Simulation summary

compound & space group & system & method & remark & electron affinity [eV] \\
\hline
zirconium(IV) sulfide (100) surface & P2₁/m, no. 11 & film thickness 9.6 Å & hybrid DFT (HSE06) & - & 4.6 \\
gadolinium oxytelluride (101) surface & I4/mmm, no. 139 & film thickness 11.2 Å & DFT (PBEsol) & - & 1.8 \\
TlPS₃ (110) surface & Immm, no. 71 & film thickness 10.2 Å & HISS & - & 3.3 \\
Pb2CdSe2Te & P-3m1 & (10-10) surface, 11.1 Å film & DFT (r2SCAN) & - & 4.2 \\
La₂LuScO₆ (11-20) surface & P3m1, no. 156 & film thickness 5.6 Å & hybrid DFT (HSE06) & - & 1.1 \\
ordered MoS₁.₅Se₀.₅ & Pmc2₁, no. 26 & ultrathin sheet, 3 monolayers & DFT-LDA & doubtful & 5.1 \\
ZrSe₂Cl₂ & - & ultrathin sheet & v2-sregTM & - & 4.5 \\
Po₂Bi₂S & R-3m, no. 166 & ultrathin sheet, 2 monolayers & SG4 & - & 4.3 \\